Ni4AuGa3 in #123 by r2SCAN -> bulk elastic modulus 178 GPa
Au6Zn2Ge in #12 by r2SCAN -> computed band-gap energy (incl. SOC) 0.00 eV
TmBr2F in #71 by HSE06 (remark: 4f levels left out) -> computed minimum direct band gap 5.04 eV
Rb2MoOF5 in I4mm by r2SCAN+U -> saturation magnetization 0.071 T
KV3O6(SeO3)2 in #173 by r2SCAN -> elastic stiffness constant C11 93.5 GPa, elastic stiffness constant C12 44.3 GPa, elastic stiffness constant C13 9.3 GPa, elastic stiffness constant C33 32.1 GPa, elastic stiffness constant C44 15.4 GPa
LaPt4Zn in #65 by r2SCAN -> imaginary dielectric function ε2 (interband only) at 3 eV 14, imaginary dielectric function ε2 (interband only) at 5 eV 6.9
Fe2Ni3Ir5 in #12 by r2SCAN -> bulk elastic modulus 273 GPa
C6H14Cl2FeNO5 in P-1 by r2SCAN+rVV10 shifted to the HSE06 gap -> n(589 nm) at 40° from the a axis 1.63, RI at 589 nm (vibration direction 40° from b) 1.67, index of refraction at 589 nm for light polarized 32° from the c-axis 1.69
MgVSiO5 in #1 by r2SCAN+U -> elastic stiffness constant C44 85.5 GPa, elastic stiffness constant C55 77.0 GPa, elastic stiffness constant C66 65.0 GPa, elastic stiffness constant C14 14.4 GPa, elastic stiffness constant C15 31.8 GPa, elastic stiffness constant C16 -22.1 GPa
Pd8AgZn2 in C2/m by r2SCAN -> n(Pd 4d) per atom summed over filled states 9.4, palladium 4d band centre (filled states only, Fermi level at zero) -2.40 eV, n(Ag 4d) per atom summed over filled states 9.8, silver 4d band centre (filled states only, Fermi level at zero) -4.26 eV, n(Zn 3d) per atom summed over filled states 10, zinc 3d band centre (filled states only, Fermi level at zero) -6.96 eV
CaAu4ZnGa2 in R-3m by r2SCAN -> n(Au 5d) per atom summed over filled states 9.7, gold 5d band centre (filled states only, Fermi level at zero) -4.94 eV, n(Zn 3d) per atom summed over filled states 10, zinc 3d band centre (filled states only, Fermi level at zero) -7.89 eV, n(Ga 4s) per atom summed over filled states 1.5, gallium 4s band centre (filled states only, Fermi level at zero) -6.34 eV
Sc2Ru3Sn in Cmmm by r2SCAN -> shortest Ru–Sn distance 2.75 angstrom, shortest Sc–Ru distance 2.75 angstrom